DFT results

Ta3C2As [P63/mmc] by GGA-PBEsol → formation enthalpy -0.62 eV per atom
AlTiIrW [#216] by MACE-MPA-0 (machine-learned potential) → GH 38.62 GPa, isotropic Young's modulus in the Voigt–Reuss–Hill (VRH) scheme 109.5 GPa, elastic modulus C11 242.1 GPa, elastic modulus C12 209.7 GPa, elastic modulus C44 68.09 GPa, Poisson's ratio (Voigt–Reuss–Hill average) 0.417
SnCu₇ [#225] by GFN1-xTB (tight binding) → K0 100 GPa
ordered Hg₀.₇₅Zn₀.₂₅S [#215] by HSE → calculated electronic band gap 1.04 eV
CdZnSn2O6 [R3] by r²SCAN → formation enthalpy -1.67 eV per atom
VTl₃Se₂S₂ [#42] by PET-OMat-S (machine-learned potential) → volume 29.7 Å³ per atom
Pd₃RhSc₄ [#123] by GGA-PBEsol → formation enthalpy -0.92 eV per atom
Pt₃NbS₈ [#164] by PET-OMat-S (machine-learned potential) (remark: doubtful: it includes the strain energy of another functional's geometry) → formation enthalpy -0.42 eV per atom
LuLiS₂ [#141] by r²SCAN → volume 19.4 Å³ per atom
PdPt₆Ti [#123], under biaxial strain of +2% in the (001) plane by MACE-MPA-0 (machine-learned potential) → lowest zone-center optical phonon frequency (negative if imaginary) 79.49 cm-1
Sn₄Au₃ [#12] by GGA-PBEsol → mean density of states in a window of roughly ±0.2 eV centred on EF 0.377 states/eV per atom, GH 15.97 GPa, isotropic Young's modulus in the Voigt–Reuss–Hill (VRH) scheme 45.05 GPa, Poisson's ratio (Voigt–Reuss–Hill average) 0.410, vL (polycrystal) 3.128 km/s, polycrystalline transverse sound velocity 1.219 km/s
Ca2Si [Fm-3m], +4.5% uniaxial strain along [001], other dimensions held by r²SCAN → average nearest-neighbor distance ⟨dNN⟩ 3.151 Å, shortest Ca nearest-neighbour distance 3.151 Å, longest Ca bond length in the first coordination shell 3.151 Å
WHfLi₂O₆ [#148] by PET-OMAD-S (machine-learned potential) → volume 10.7 Å³ per atom
ZnCuIrLa [#160] by MACE-MPA-0 (machine-learned potential) → GH 28.23 GPa, isotropic Young's modulus in the Voigt–Reuss–Hill (VRH) scheme 75.23 GPa, elastic modulus C11 119.0 GPa, elastic modulus C12 54.39 GPa, elastic modulus C13 49.79 GPa, elastic modulus C33 128.0 GPa
MgCa₂AsSb [#36], at 6 GPa by LDA → calculated direct gap Eg,dir 0.854 eV
ordered Zn₀.₂₅Cd₀.₇₅As₂ [#164] by GGA-PBEsol → calculated electronic band gap 0.00 eV